Formula & System & Theory & Remark & Result \\
\hline
SiO2 (amorphous, 4.1 surface OH per nm²) & Cl atom (in ClHSi; bonded to Si) of the adsorbed product of the step O-H* + O-SiHCl2* → (O)2SiHCl* + HCl (earlier: SiHCl3 binds at O-H and loses Cl as HCl), θ = 0.69 nm⁻² & r²SCAN+rVV10 & one small patch, and a learned potential made the glass; the surface is metastable, as it has a lower form; the product may have lower forms & length of the Cl–Si bond 2.02 Å; vertical distance above the highest heavy atom of the adsorbate-free surface 2.2 Å \\
rutile TiO2 & (001) film at -3% biaxial strain, space group P42/mnm, the ideal rutile cell's axes a ≤ b, single domain at 0 K and fixed strain & r²SCAN+rVV10 with PBEsol's Born charges and ε∞ & this method missed its lab check; undoped rutile TiO2 comes out much too soft & cross-plane relative permittivity εr from the D–E chord between ±1 MV/cm 215; electric-field-induced polarisation normal to the film plane at 1 MV/cm 18.96 μC/cm²; stored energy density at an out-of-plane field of 1 MV/cm 8.99 J/cm³ \\
a-InGaZnO4 cooled at a rate of 3 × 10¹² K/s & O atom (bonded to 1 In, 1 Ga and 2 Zn; 3.94 Å from the defect) at an O vacancy (charge 0; the missing O was bonded to 3 Ga; nearest metals Ga at 1.7 Å, Ga at 1.9 Å, Ga at 2.4 Å, Ga at 2.8 Å and Zn at 3.3 Å) & HSE06 on r²SCAN geometries & such values missed their lab check; a learned potential made the glass & nuclear quadrupole coupling constant C_Q of ¹⁷O -2.89 MHz \\
pristine MgO (100) facet & surface Mg atom (bonded to 5 O, and to Cl of the adsorbate; 0.3 Å above the adsorbate-free surface's top heavy atom) beside reacted SiMe3Cl (split into C3H9Si (on O) and Cl (on Mg)), θ = 0.71 nm⁻² & HSE06 ΔSCF on r²SCAN+rVV10 geometries & its lab check passed, but had no case like this; its calibration, in a metal, may not carry over; other products may be lower & binding energy Eb of the magnesium 2p3/2 level with respect to the vacuum level of the surface without adsorbates (calibrated to one measured line) 53.45 eV \\
a-Si3N4 surface bearing 4.3 NH2 groups and 4.3 NH groups per nm² & bis(ethylcyclopentadienyl)ruthenium adsorbed on a full inhibitor layer of trichloro(propyl)silane (bound by Si(nPr)Cl3 + H* → SiC3H7Cl2* + HCl; 2.6 per nm²), less one molecule per cell,, lateral cell area: 1.16 nm² & transition-state theory on rev-vdW-DF2//r²SCAN+rVV10 & not checked against measurements; one patch of a glass that a learned potential made; the slab has a lower form; with estimated vibrations & molecular desorption activation energy from the local Arrhenius slope at 250 °C 0.56 eV; log10 of the molecular desorption rate constant in s⁻¹ at 150 °C 11.5; log10 of the molecular desorption rate constant in s⁻¹ at 250 °C 12.8 \\
gas-phase dissociation SiMeI2 → SiI2 + CH3 & - & CCSD(T)//ωB97X-D3(BJ) & not checked against measurements & bond dissociation energy D_0 2.08 eV \\
bare (10-10) face of hexagonal wurtzite ZnO & ligand transfer O* + COCl2 → O-COCl* + Cl*, which hands Cl to a top Zn atom (originally bonded to 3 O), lateral cell area of 1.34 nm² & r²SCAN+rVV10 & not checked against measurements & energy barrier from the adsorbed state 0.06 eV; apparent activation barrier relative to the separated reactants -0.78 eV; energy barrier for the back reaction 2.33 eV; effective activation energy Ea,eff (largest uphill climb from any state to a later one) 0.06 eV \\
CFC(O)O(ads) → CC(O)O(ads) + F(ads) on the Ir(111) surface & - & harmonic transition-state theory on r²SCAN+rVV10//rev-vdW-DF2 & the same calculation in rev-vdW-DF2 missed its lab check on barriers & 200 °C forward rate constant, log10(k/s⁻¹) 7.2; 300 °C forward rate constant, log10(k/s⁻¹) 8.3; 400 °C forward rate constant, log10(k/s⁻¹) 9.0; log10 of the reverse rate coefficient in s⁻¹ per surface site at 300 °C, for unit coverages of the reacting species 6.9 \\
sinoite (N2OSi2) & complex of a F-for-O substitution and a N monovacancy, charge -1, spin 1/2, about C1 symmetry, nucleus: Si with 1 O at 1.64 Å, 2 N at 1.74 to 1.76 Å and 1 Si at 2.52 Å, 3.6 Å from the atom with the most spin & DD-PBE0 on HSE06 geometries & the isotropic part lacks core polarization & ²⁹Si isotropic hyperfine coupling constant -252 MHz; A_dip(²⁹Si) (A∥ = A_iso + 2A_dip) -11.2 MHz \\
Ru/Si-terminated CsCl-type RuSi(110) with one Ru atom replaced by Ge at a depth of 4.2 Å & - & r²SCAN+rVV10 on rescaled rev-vdW-DF2 geometries & the same calculation in rev-vdW-DF2 missed its lab check on pure metals & ΔE_sub (Ge from Ge(s), Ru to Ru(s)) 4.61 eV \\
SiH3(NiPr2) on hydroxylated monoclinic ZrO2(-111) with 4.5 bridging OH per nm² & coverage 0.75 × 10¹⁴ cm⁻², molecular state & HSE06-D3//r²SCAN+rVV10 & not checked against measurements; a bond of the surface opens & E_slab+ads − E_slab − E_ads,free -1.63 eV \\
CuCl2(001) surface & top Cu atom (originally bonded to 4 Cl) carrying 1 TMEDA (TMEDA = tetramethylethylenediamine), lateral cell area of 1.67 nm² & r²SCAN+rVV10 & a lower magnetic state may exist; a state may be metastable & Bader atomic charge of Cu 1.00 e; total Bader charge of the ligands 0.40 e; Δz of the Cu atom (positive outward) 2.63 Å; shortest Cu–surface bond length 2.31 Å; no. of Cu-surface bonds left 3 \\